First-principles data

At the r²SCAN level, Mg<sub>2</sub>ZnHgSe<sub>4</sub> (Cm) shows a modulus of rigidity (Hill average) of 18.40 GPa, a Hill-averaged Young's modulus of 49.45 GPa, a highest Γ-point phonon frequency of the simulation cell of 300.4 cm⁻¹, a Poisson's ratio (Voigt–Reuss–Hill average) of 0.344, a longitudinal sound speed in the polycrystalline material of 3.928 km s⁻¹ and an isotropic aggregate V<sub>S</sub> of 1.917 km s⁻¹. According to HSE06, the (110) surface of Ni<sub>2</sub>AgSi (P4/mmm) (5.8 Å slab) has an electronic density of states near the Fermi level (within about 0.2 eV) of 0.314 states/eV per atom. At the r²SCAN+rVV10 level, W substituting for Cd in CdAs2 (I4122) (1 in 8) shows a substitution energy E<sub>sub</sub> of 3.73 eV. At the PBEsol level, a neutral Ni-on-Ga antisite in MnRuNiGa (F-43m) (32-atom cell) (remark: doubtful: the cells may be in different spin or electronic states, so their differences needn't come from the stated change) shows an electronic density of states near the Fermi level (within about 0.4 eV) of 0.846 states/eV per atom, a DOS spin polarization near E<sub>F</sub> of 49.34 % and a total magnetic moment per cell of 29.34 μ_B. According to WC, Cd<sub>2</sub>ZnSeTe<sub>2</sub> (Cmc2<sub>1</sub>) has a harmonic average of the effective mass of holes over crystal directions of 0.173 m₀. At the r²SCAN level, the (100) surface of Ni<sub>5</sub>Al<sub>3</sub> (Pbam) (9.9 Å slab) shows an average nearest-neighbor distance ⟨d<sub>NN</sub>⟩ of 2.382 Å, a separation of the film's two opposite outermost atomic planes of 9.003 Å and a shortest interatomic distance d<sub>min</sub> of 2.345 Å. According to rev-vdW-DF2, an Ag-for-Au substitution in Y<sub>2</sub>AuZn (P4/mmm) (sublattice concentration 1/8) has an electronic density of states near the Fermi level (within about 0.4 eV) of 0.765 states/eV per atom. At the PET-OMat-S (machine-learned potential) level, the (100) surface of GdPt<sub>2</sub>Ge<sub>2</sub> (P4/nmm) (8.5 Å slab) shows a surface energy of 1.22 J m-2. At the PBEsol level, Ti5NbMo4Co2 (I4/mmm) shows a net spin moment of 0.05 μB per atom. At the PBEsol+D3 level, the (100) surface of Al<sub>2</sub>BP<sub>2</sub>As (I-4m2) (7.3 Å slab) shows an ionization potential (IP) of 4.86 eV. According to HSE06, Ni substituting for Ru in B2 TiRu (Pm-3m) (1 in 16) has an electronic density of states near the Fermi level (within about 0.4 eV) of 0.290 states/eV per atom. At the PET-OMat-S (machine-learned potential) level, Au<sub>8</sub>In<sub>2</sub>SnPbSb<sub>4</sub> (Cmmm) shows a bulk modulus B<sub>0</sub> of 65 GPa. At the r²SCAN level, the (010) surface of AuCoS2 (P2/c) (16.6 Å film) (remark: doubtful: the gap is so narrow that the bands may be crossed or inverted) shows a theoretical direct gap E<sub>g</sub>,dir of 0.152 eV. According to HSE12, the (010) surface of SrAuSbTe<sub>3</sub> (P2<sub>1</sub>/m) (4.4 Å slab) has a theoretical direct gap E<sub>g</sub>,dir of 1.609 eV. At the r²SCAN level, a Pb-for-Al substitution in In<sub>2</sub>AlBP<sub>4</sub> (Amm2) (sublattice concentration 1/4) shows a lattice parameter a of 3.862 Å, a b-axis length of 7.818 Å, a length of lattice vector c of 11.13 Å, a mean dopant-site bond length (CN = 4) of 2.624 Å and a lattice volume change on a per-atom basis of 2.458 %. According to PBEsol, the (11-20) surface of Sc2In2S (R-3m) (3.5 Å film) has an electronic density of states near the Fermi level (within about 0.2 eV) of 1.043 states/eV per atom. According to PBEsol, Pt<sub>3</sub>PdNi<sub>2</sub>Si<sub>6</sub> (Pmm2) has a bulk modulus B<sub>0</sub> of 190 GPa. According to HSE06, a neutral Sc-on-Ti antisite defect in Ba<sub>3</sub>ScTi<sub>2</sub>O<sub>9</sub> (P-3m1) (30-atom simulation cell, with respect to the elemental phases) (remark: doubtful: it includes the strain energy of another functional's geometry) has a defect formation enthalpy ΔH<sub>f</sub> of 2.50 eV. At the HSE06 level, SrLiCuO<sub>2</sub> (P-4m2) shows a lattice parameter a of 5.382 Å, a length of lattice vector c of 9.868 Å, a calculated density of 4.417 g/cc, an average nearest-neighbor distance ⟨d<sub>NN</sub>⟩ of 1.949 Å and a mean bond length at the Cu site for 2-fold coordination of 1.843 Å. At the HSE06 level, a Ge-for-Al substitution in Ti<sub>2</sub>MnPt<sub>2</sub>CuAl<sub>2</sub> (P-4m2) (sublattice concentration 1/8) shows an electronic density of states near the Fermi level (within about 0.4 eV) of 0.171 states/eV per atom. According to HISS, a neutral Sn-on-Rh antisite defect in BaRhIrSn<sub>2</sub> (P4/nmm) (30-atom supercell) has an electronic density of states near the Fermi level (within about 0.4 eV) of 0.468 states/eV per atom. According to PBEsol, RhCoCu2Al6 (P3m1) (remark: without LO-TO splitting) has a top zone-centre optical mode of 374 cm⁻¹. According to r²SCAN, a neutral Cr vacancy in CrNi3 (P63/mmc) (24-atom cell) has an electronic density of states near the Fermi level (within about 0.4 eV) of 1.230 states/eV per atom, a DOS spin polarization near E<sub>F</sub> of -37.14 %, a total magnetic moment per cell of 3.274 μ_B and a highest spin moment of any atom of 2.663 μ_B. According to PET-MAD-S 1.6 (machine-learned potential), TaW<sub>3</sub>Nb (Fmm2) has a modulus of rigidity (Hill average) of 82.97 GPa, a Hill-averaged Young's modulus of 217.4 GPa, a Poisson's ratio (Voigt–Reuss–Hill average) of 0.310, a longitudinal sound speed in the polycrystalline material of 4.287 km s⁻¹, an isotropic aggregate V<sub>S</sub> of 2.248 km s⁻¹ and a Debye temperature from elastic constants of 292.9 K. According to vdW-DF3-opt1, Ag4Cu (P4/mmm) has an electronic density of states near the Fermi level (within about 0.2 eV) of 0.284 states/eV per atom. At the HSE06 level, the (100) surface of In<sub>2</sub>GaAs<sub>2</sub>Sb (I-4m2) (6.4 Å slab) shows a theoretical E<sub>g</sub> of 0.54 eV. At the optB88-vdW level, a neutral Pd-site vacancy (13-fold site) in Pd<sub>3</sub>Al (P4/mbm) (32-atom supercell) shows an electronic density of states near the Fermi level (within about 0.4 eV) of 0.548 states/eV per atom. At the rVV10 level, Sn<sub>4</sub>S<sub>7</sub>Te (Pm) shows an electronic density of states near the Fermi level (within about 0.4 eV) of 0.158 states/eV per atom. At the HSE06 level, the (110) surface of Hf<sub>2</sub>CuGa (Fm-3m) (4.6 Å slab) shows a WF of 4.22 eV. At the HSE06 level, an Al-for-Zn substitution (12-fold site) in Hf<sub>3</sub>Zn<sub>3</sub>N (Fd-3m) (sublattice concentration 1/12) shows an electronic density of states near the Fermi level (within about 0.4 eV) of 0.470 states/eV per atom. According to PBEsol, a Sb-for-Sn substitution (next to 4 Ag, 2 Cu and 8 Ni) in Ni<sub>8</sub>AgCu<sub>3</sub>Sn<sub>4</sub> (P4/mmm) (sublattice concentration 1/8) has a substitution energy E<sub>sub</sub> of 0.24 eV. According to PET-OMat-S (machine-learned potential), Sr<sub>3</sub>CaPd<sub>4</sub>Cu<sub>2</sub>Ge<sub>6</sub> (Cm) has a volume per atom of 21.1 A^3/atom.